- Cu2MgMn4(PO4)6 (P1): r2SCAN+U Pugh ratio (K/G) 2.24, longitudinal acoustic velocity 6.34 km s⁻¹, shear sound velocity 3.35 km s⁻¹, average sound speed v_avg 3.75 km s⁻¹, Debye characteristic temperature 489 K, minimum lattice thermal conductivity 1.4 W m-1 K-1
- hafnium zirconium bismuth phosphide HfZr3Bi2P2 (P3m1): r²SCAN (remark: metallic, and in good metals electrons carry most of the heat) Pugh ratio (K/G) 1.69, longitudinal acoustic velocity 4.80 km s⁻¹, shear sound velocity 2.76 km s⁻¹, average sound speed v_avg 3.07 km s⁻¹, Debye characteristic temperature 327 K, minimum lattice thermal conductivity 0.74 W m-1 K-1
- Sc3PN (Cmcm): r²SCAN (remark: metallic, and in good metals electrons carry most of the heat) Pugh ratio (K/G) 1.36, longitudinal acoustic velocity 8.02 km s⁻¹, shear sound velocity 4.88 km s⁻¹, average sound speed v_avg 5.40 km s⁻¹, Debye characteristic temperature 641 K, minimum lattice thermal conductivity 1.6 W m-1 K-1
- terbium antimonide Tb4Sb3 (I-43d): r2SCAN+rVV10 (remark: metallic, and in good metals electrons carry most of the heat) Pugh ratio (K/G) 2.08, longitudinal acoustic velocity 3.75 km s⁻¹, shear sound velocity 2.03 km s⁻¹, average sound speed v_avg 2.27 km s⁻¹, Debye characteristic temperature 224 K, minimum lattice thermal conductivity 0.48 W m-1 K-1
- titanium germanide Ti3Ge2 (P4/mbm): r²SCAN (remark: metallic, and in good metals electrons carry most of the heat) Pugh ratio (K/G) 1.52, longitudinal acoustic velocity 6.59 km s⁻¹, shear sound velocity 3.90 km s⁻¹, average sound speed v_avg 4.32 km s⁻¹, Debye characteristic temperature 511 K, minimum lattice thermal conductivity 1.3 W m-1 K-1
- half-Heusler ScNiBi (F-43m): r²SCAN Pugh ratio (K/G) 1.63, longitudinal acoustic velocity 4.57 km s⁻¹, shear sound velocity 2.65 km s⁻¹, average sound speed v_avg 2.95 km s⁻¹, Debye characteristic temperature 323 K, minimum lattice thermal conductivity 0.75 W m-1 K-1
- CsFe4HC13O13 (Cc): r2SCAN+rVV10 Pugh ratio (K/G) 2.58, longitudinal acoustic velocity 2.68 km s⁻¹, shear sound velocity 1.35 km s⁻¹, average sound speed v_avg 1.52 km s⁻¹, Debye characteristic temperature 183 K, minimum lattice thermal conductivity 0.49 W m-1 K-1
- C14H14Cu2I2N4 (P-1): r2SCAN+rVV10 Pugh ratio (K/G) 2.22, longitudinal acoustic velocity 3.23 km s⁻¹, shear sound velocity 1.71 km s⁻¹, average sound speed v_avg 1.91 km s⁻¹, Debye characteristic temperature 254 K, minimum lattice thermal conductivity 0.73 W m-1 K-1
- strontium scandium gallium oxide Sr2ScGaO5 (Ima2): r²SCAN Pugh ratio (K/G) 1.93, longitudinal acoustic velocity 6.56 km s⁻¹, shear sound velocity 3.63 km s⁻¹, average sound speed v_avg 4.04 km s⁻¹, Debye characteristic temperature 497 K, minimum lattice thermal conductivity 1.3 W m-1 K-1
- Hf4AuC2N (R-3m): r²SCAN (remark: metallic, and in good metals electrons carry most of the heat) Pugh ratio (K/G) 1.59, longitudinal acoustic velocity 5.26 km s⁻¹, shear sound velocity 3.07 km s⁻¹, average sound speed v_avg 3.41 km s⁻¹, Debye characteristic temperature 419 K, minimum lattice thermal conductivity 1.1 W m-1 K-1
- Ba-Cu-Zn compound Ba4Cu3Zn (Pmm2): r²SCAN (remark: metallic, and in good metals electrons carry most of the heat) Pugh ratio (K/G) 1.52, longitudinal acoustic velocity 2.20 km s⁻¹, shear sound velocity 1.30 km s⁻¹, average sound speed v_avg 1.44 km s⁻¹, Debye characteristic temperature 130 K, minimum lattice thermal conductivity 0.25 W m-1 K-1
- Sr-Mg-Pd-Ga compound Sr2MgPd4Ga3 (P-4m2): r²SCAN (remark: metallic, and in good metals electrons carry most of the heat) Pugh ratio (K/G) 3.98, longitudinal acoustic velocity 3.96 km s⁻¹, shear sound velocity 1.72 km s⁻¹, average sound speed v_avg 1.94 km s⁻¹, Debye characteristic temperature 211 K, minimum lattice thermal conductivity 0.55 W m-1 K-1
- ThSe2Br2 (C2/m): r2SCAN+rVV10 Pugh ratio (K/G) 1.96, longitudinal acoustic velocity 2.33 km s⁻¹, shear sound velocity 1.29 km s⁻¹, average sound speed v_avg 1.43 km s⁻¹, Debye characteristic temperature 134 K, minimum lattice thermal conductivity 0.27 W m-1 K-1
- Mg6RhZn (I4/mmm): r²SCAN (remark: metallic, and in good metals electrons carry most of the heat) Pugh ratio (K/G) 1.70, longitudinal acoustic velocity 5.35 km s⁻¹, shear sound velocity 3.07 km s⁻¹, average sound speed v_avg 3.41 km s⁻¹, Debye characteristic temperature 382 K, minimum lattice thermal conductivity 0.90 W m-1 K-1
- magnesium zinc fluoride MgZn2F6 (P-31m): r²SCAN Pugh ratio (K/G) 2.33, longitudinal acoustic velocity 6.09 km s⁻¹, shear sound velocity 3.18 km s⁻¹, average sound speed v_avg 3.56 km s⁻¹, Debye characteristic temperature 475 K, minimum lattice thermal conductivity 1.4 W m-1 K-1
- C13H16N2O2S (P-1): r2SCAN+rVV10 Pugh ratio (K/G) 2.32, longitudinal acoustic velocity 3.99 km s⁻¹, shear sound velocity 2.09 km s⁻¹, average sound speed v_avg 2.34 km s⁻¹, Debye characteristic temperature 334 K, minimum lattice thermal conductivity 1.0 W m-1 K-1
- calcium tin hydride Ca3SnH2 (Cmcm): r²SCAN Pugh ratio (K/G) 1.40, longitudinal acoustic velocity 4.98 km s⁻¹, shear sound velocity 3.01 km s⁻¹, average sound speed v_avg 3.33 km s⁻¹, Debye characteristic temperature 354 K, minimum lattice thermal conductivity 0.78 W m-1 K-1
- BaCr2(SeO3)4 (P-1): r2SCAN+U Pugh ratio (K/G) 1.79, longitudinal acoustic velocity 4.68 km s⁻¹, shear sound velocity 2.65 km s⁻¹, average sound speed v_avg 2.95 km s⁻¹, Debye characteristic temperature 360 K, minimum lattice thermal conductivity 0.94 W m-1 K-1
- Mg-Rh-Ag compound Mg3Rh2Ag (P4/mmm): r²SCAN (remark: metallic, and in good metals electrons carry most of the heat) Pugh ratio (K/G) 1.92, longitudinal acoustic velocity 5.06 km s⁻¹, shear sound velocity 2.81 km s⁻¹, average sound speed v_avg 3.13 km s⁻¹, Debye characteristic temperature 372 K, minimum lattice thermal conductivity 0.95 W m-1 K-1
- lithium hexathiohypodiphosphate (P-3m1): r²SCAN Pugh ratio (K/G) 1.39, longitudinal acoustic velocity 5.78 km s⁻¹, shear sound velocity 3.50 km s⁻¹, average sound speed v_avg 3.87 km s⁻¹, Debye characteristic temperature 442 K, minimum lattice thermal conductivity 1.0 W m-1 K-1
- Ba-Pt-In compound BaPt2In5 (Immm): r²SCAN (remark: metallic, and in good metals electrons carry most of the heat) Pugh ratio (K/G) 2.00, longitudinal acoustic velocity 3.48 km s⁻¹, shear sound velocity 1.91 km s⁻¹, average sound speed v_avg 2.12 km s⁻¹, Debye characteristic temperature 218 K, minimum lattice thermal conductivity 0.48 W m-1 K-1
- Sr-Ni-Pd-Ga compound SrNiPdGa5 (Imm2): r²SCAN (remark: metallic, and in good metals electrons carry most of the heat) Pugh ratio (K/G) 1.79, longitudinal acoustic velocity 4.43 km s⁻¹, shear sound velocity 2.51 km s⁻¹, average sound speed v_avg 2.79 km s⁻¹, Debye characteristic temperature 317 K, minimum lattice thermal conductivity 0.77 W m-1 K-1
- RuSbP (Pmn21): r²SCAN Pugh ratio (K/G) 1.42, longitudinal acoustic velocity 6.18 km s⁻¹, shear sound velocity 3.73 km s⁻¹, average sound speed v_avg 4.12 km s⁻¹, Debye characteristic temperature 469 K, minimum lattice thermal conductivity 1.1 W m-1 K-1
- Mg-Pd-Au compound MgPd3Au2 (P-62m): r²SCAN (remark: metallic, and in good metals electrons carry most of the heat) Pugh ratio (K/G) 3.37, longitudinal acoustic velocity 4.01 km s⁻¹, shear sound velocity 1.85 km s⁻¹, average sound speed v_avg 2.08 km s⁻¹, Debye characteristic temperature 246 K, minimum lattice thermal conductivity 0.68 W m-1 K-1